Simulation summary

Task: estimate the G0W0@ωB97X-D3(BJ)//ωB97X-D3(BJ) result for gaseous SnF4(OH2) (name: aquatetrafluorotin).
Answer: binding energy of occupied level 1 (counted from the highest, with levels of like energy grouped) 14.7 eV

Task: estimate the HISS result for a near-interface O vacancy with added NH, for a-SiO2 on a-InGaZnO4 (6.4 Å into the a-InGaZnO4 from interface 1) (remark: one site in one model; the passivant doesn't stay bonded at the defect; a nearby site is lower; a lower state of another sort isn't counted; includes a wider rearrangement of the stack; an unsure charge correction; the same calculation in HSE06 missed its lab check).
Answer: transition level above valence band of amorphous InGaZnO4 (+6/+3) 1.94 eV

Q: What does optB88-vdW on rev-vdW-DF2 geometries give for an ordered monolayer of the sulfonic acid C18H38O3S (R-SO3H → RSO3* + ½ H2, R = octadecyl) on clean Ir(111) (1-molecule cell, 3.93 molecules/nm²) (remark: not checked against measurements; noisy by about 0.05 eV)?
A: The work function of the uncoated surface is 5.77 eV.

Q: What does DFT-PBEsol give for the band of the antisymmetric C-H stretch of CH3 bonded to three Mo (the lower in wavenumber of 2 such; one mode per cell) at the reacting site after the step AlMe3 → AlMe2* + Me* on clean Mo(110) (in-plane cell area of 1.1 nm²) (remark: not checked against measurements; the product may have lower forms)?
A: The infrared intensity (per cell, field normal to the surface) is 0.0 km/mol.

Q: What does DFT (r2SCAN) give for Fe substituting for Ga at the As core of the full 60° dislocation in GaAs (F-43m, no. 216) (Burgers vector 1/2⟨110⟩, line along ⟨110⟩, glide plane (111), core structure: glide set, with a 5/7 ring and a single period, one defect per 16.0 Å of line)?
A: The distance from Fe to its nearest atom (in the bulk, charge -1) is 2.42 Å, the Löwdin charge of Fe (in the bulk, charge -1) is 0.96 e and the Hirshfeld moment of Fe (in the bulk, charge -1) is 3.33 μB.

Q: What does ωB97M-V/C-PCM//B3LYP-D4 give for the aqueous cleavage of the Si-N bond of SiF3-N(SiH3)2 (a cluster model of silicon nitride) by OH⁻ (4 further explicit waters, etchant at 1 mol/L, associative path) (remark: this method missed its lab check)?
A: The Gibbs energy of the reactant complex relative to the separated reactants (25 °C) is 36.7 kJ/mol, the Gibbs energy of the second transition state relative to the separated reactants (2 H transfers, 25 °C) is 1.7 kJ/mol, the Gibbs energy of the second intermediate relative to the separated reactants (adduct, 25 °C) is -83.1 kJ/mol, the Gibbs energy of the third transition state relative to the separated reactants (Si-N breaks and 2 H transfers, 25 °C) is -0.4 kJ/mol and the Gibbs energy of the product complex relative to the separated reactants (25 °C) is -99.7 kJ/mol.

Q: What does rev-vdW-DF2 give for the band of the symmetric Si-O stretch of OH bonded to Si (one mode per cell) at the reacting site before the step O-H* + (O)2Hf(C5H5)(NMe2)* → (O)3Hf(C5H5)* + HNMe2 (earlier: HfCp(NMe2)3 binds at O-H and loses NMe2 as HNMe2, then the grafted group loses NMe2 as HNMe2 to another O-H) on amorphous SiO2 surface model (OH coverage = 4.1 nm⁻²) (in-plane cell area of 1.5 nm²) (remark: such values missed their lab check in r2SCAN+rVV10; one small patch, and a learned potential made the glass)?
A: The harmonic wavenumber is 875 cm-1.

Task: estimate the hybrid DFT (HSE06) result for the Cl–Mg complex (Cl_O–Mg_Al) in sapphire (Al2O3) (charge +1, spin 1/2, about C1 symmetry, nucleus: Al with 6 O at 1.86 to 1.96 Å, 1.96 Å from the atom with the most spin) (remark: this charge is never the stable one; the isotropic part lacks core polarization).
Answer: principal ²⁷Al hyperfine value (smallest in size) -12.0 MHz, principal ²⁷Al hyperfine value (middle in size) -14.6 MHz and principal ²⁷Al hyperfine value (largest in size) -14.7 MHz

Task: estimate the PW6B95-D3(BJ)//ωB97X-D3(BJ) result for gas-phase ligand exchange between SiHCl3 and SiF4 to form SiCl3F and SiHF3 (remark: not checked against measurements).
Answer: activation enthalpy at 298 K (from separated reactants, singlet path) 178.8 kJ/mol

Task: estimate the r2SCAN-D4//ωB97X-D3(BJ) result for a ligand-transfer intermediate in the gas-phase reaction SnCl2 + BBr3 → SnBrCl + BBr2Cl (singlet state, after bond formation but before bond cleavage) (remark: not checked against measurements).
Answer: enthalpy at 298 K relative to the separated reactants -35.5 kJ/mol

Q: What does PBEsol (partly with r2SCAN force constants) + T-matrix give for V on In's site in ZnInGaO4 (R3m) (ordered model, charge +2) (remark: not checked against measurements; the defect's scattering is probably a little low; a charged defect's resonance can depend on the cell's size; the change in the bonds probably reaches beyond the atoms calculated; the real, disordered material conducts heat much less well)?
A: The lowest resonant phonon-scattering frequency (sharp or broad, from the scattering phase shifts) is 2.3 THz.

Q: What does ωB97X-D3(BJ) give for the reactant complex of the gas-phase abstraction Co(acac)2 + CH3 → Co(CH3C(O)CHC(CH2)O)(acac) + CH4 (quintet; acac: acetylacetonate)?
A: The C-H distance (bond that the reaction breaks) is 1.10 Å, the C-H Mayer bond order (bond that the reaction breaks) is 0.95, the C-H distance (bond that the reaction forms) is 4.08 Å and the C-H Mayer bond order (bond that the reaction forms) is 0.00.

Task: estimate the ωB97X-D3(BJ) result for the product complex of the gas-phase silylation Sc(acac)3 + SiH4 → Sc(SiH3)(acac)2 + Hacac (singlet; Hacac: acetylacetone (enol), acac: acetylacetonate).
Answer: H-O distance (bond that the reaction forms) 0.99 Å and H-O Mayer bond order (bond that the reaction forms) 0.90

Task: estimate the r2SCAN+rVV10 result for a Ta dopant on a Ge site (Ta_Ge) in Ge4Se3S (P-1, no. 2) (ordered alloy, Wyckoff 2i, site coordination 1 S + 2 Se, d_avg = 2.53 Å) (remark: the spin is unsure).
Answer: unpaired electrons (charge +3) 0.0, unpaired electrons (charge +2) 1, unpaired electrons (charge +1) 2, unpaired electrons (charge 0) 3, unpaired electrons (charge -1) 2 and unpaired electrons (charge -2) 1

Task: estimate the rev-vdW-DF2 result for the band of the symmetric B-Cl stretch of Cl bonded to B and Ru (mixed with the Ru-B stretch of B bonded to two Cl and three Ru; one mode per cell) at the reacting site after the step BCl3 → BCl2* + Cl* on clean Ru(0001) (in-plane cell area of 1.0 nm²) (remark: such values missed their lab check in r2SCAN+rVV10; the product may have lower forms).
Answer: harmonic wavenumber 299 cm-1

Task: estimate the HISS result for Ti on B's site in BN (F-43m) (net spin 0 μB at charge +1 and 1 μB at charge 0) (remark: this method missed its lab check).
Answer: transition level above valence band (+1/0) 3.42 eV and transition level below conduction band (+1/0) 3.24 eV